DFT results

In3Ni2 in Immm was studied in PBEsol (remark: without LO-TO splitting), where its ω_max(Γ) equals 227 1/cm.

Within PBEsol+D3(BJ), CsIF6 in R-3m is found to have a Hill-averaged shear modulus GH of 6.56 GPa, a modulus of elasticity (Hill average) of 17.36 GPa, an elastic modulus C11 of 31.72 GPa, an elastic modulus C12 of 13.26 GPa and an elastic modulus C13 of 9.46 GPa.

CuCa in Cmcm was studied in r2SCAN, where its theoretical density equals 3.646 g/cc, its mean nearest-neighbor separation equals 2.711 Å, its cell parameter a equals 4.189 Å, its unit cell dimension b equals 10.66 Å, its unit-cell edge length c equals 4.229 Å and its mean distance between the calcium site and the 6 closest atoms equals 3.067 Å. In experiments on CuCa (α, Pnma), the density is 3.52 g/cm³ (X-ray diffraction).

IrCaB in P-6m2 was studied in HISS, where its DOS within ~0.2 eV of EF equals 0.304 states/eV per atom and its average vF equals 6.392 10⁵ m/s.